First-principles data

Task: estimate the PBEsol result for Fe substituting for Mg in Mg2InCr3S8 (space group R-3m) (1 in 4) (remark: not the ground state).
Answer: cell spin magnetic moment 22 μ_B and maximum local spin moment 3.115 μ_B

Q: What does r²SCAN give for N substituting for O in CaWO4 (space group I41/amd) (1 in 24)?
A: The cell spin magnetic moment is 1 μ_B.

Task: estimate the r²SCAN result for an iron-on-silicon substitution (Fe_{Si}) in Ag₂SiS₃ (space group Cmc2₁) (1/6 substitution) (remark: doubtful: the moment doesn't fit the electron count, so bands are partly filled on this k-mesh).
Answer: cell spin magnetic moment 4.423 μ_B and maximum local spin moment 3.488 μ_B

Q: What does LDA give for a silver-on-scandium substitution (Ag_{Sc}) in wolframite-type ScTaO₄ (with 25% silver)?
A: The cell spin magnetic moment is 1.931 μ_B and the maximum local spin moment is 0.705 μ_B.

Task: estimate the GAM result for Mo substituting for Sn in chalcopyrite ZnSnP2 (space group I-42d) (1 in 10).
Answer: cell spin magnetic moment 2.002 μ_B and maximum local spin moment 1.508 μ_B

Task: estimate the RS-DDH result for neutral arsenic on the zinc site (As_{Zn}) in CaZnAsH (space group R3̄m) (supercell size: 56 atoms).
Answer: cell spin magnetic moment 1 μ_B and maximum local spin moment 0.175 μ_B

Q: What does r2SCAN+rVV10 give for Ge substituting for N in BeCN2 (space group I-42d) (1 in 24)?
A: The cell spin magnetic moment is 1 μ_B and the maximum local spin moment is 0.080 μ_B.

Q: What does WC give for an arsenic-on-sulfur substitution (As_{S}) (2-fold site) in NaH₂S₂O₄ (space group C2) (1/8 substitution)?
A: The cell spin magnetic moment is 1 μ_B and the maximum local spin moment is 0.727 μ_B.

Q: What does r²SCAN give for a neutral yttrium-site vacancy (V_{Y}) (6-fold site) in MgY₂S₄ (space group Cmc2₁) (supercell size: 28 atoms) (remark: doubtful: the moment doesn't fit the electron count, so bands are partly filled on this k-mesh)?
A: The cell spin magnetic moment is 2.068 μ_B and the maximum local spin moment is 0.420 μ_B.

Task: estimate the HSE06 result for a neutral chromium-site vacancy (V_{Cr}) in Mo₂CrPtN (space group P4/mmm) (supercell size: 30 atoms) (remark: doubtful).
Answer: cell spin magnetic moment 3.696 μ_B and maximum local spin moment 3.104 μ_B

Task: estimate the PBEsol result for a neutral rhenium interstitial (Reᵢ) in PbReF₆ (space group R3̄) (supercell size: 32 atoms).
Answer: cell spin magnetic moment 9 μ_B and maximum local spin moment 1.684 μ_B

Task: estimate the r²SCAN result for a silver-on-cadmium substitution (Ag_{Cd}) in alpha-UCdO₄ (1/4 substitution).
Answer: cell spin magnetic moment 1 μ_B and maximum local spin moment 0.427 μ_B

Task: estimate the r²SCAN result for Ge substituting for N in 3R beta-CuCNS (space group R3m) (1 in 13).
Answer: cell spin magnetic moment 1 μ_B and maximum local spin moment 0.115 μ_B

Task: estimate the MS1 result for a neutral lanthanum-site vacancy (V_{La}) in RbK₂LaBr₆ (space group R3) (supercell size: 40 atoms).
Answer: cell spin magnetic moment 2.996 μ_B and maximum local spin moment 0.379 μ_B

Task: estimate the TASK result for a lead-on-indium substitution (Pb_{In}) in thortveitite-type In₂Si₂O₇ (1/6 substitution).
Answer: cell spin magnetic moment 1 μ_B and maximum local spin moment 0.294 μ_B

Q: What does LDA give for a germanium-on-molybdenum substitution (Ge_{Mo}) in alpha-MoTe₂ (1/8 substitution) (remark: doubtful: the moment doesn't fit the electron count, so bands are partly filled on this k-mesh)?
A: The cell spin magnetic moment is 1 μ_B and the maximum local spin moment is 0.260 μ_B.